First-principles data

| Crystal | Space group | Functional | Crystal density [g/cc] | Mean NN distance [Å] | Unit cell dimension a [Å] | Unit cell dimension c [Å] | Average distance from the Si site to its 4 nearest neighbors [Å] |
|---|---|---|---|---|---|---|---|
| Pb2Si | #119 | r2SCAN | 7.258 | 2.761 | 4.516 | 19.85 | 2.724 |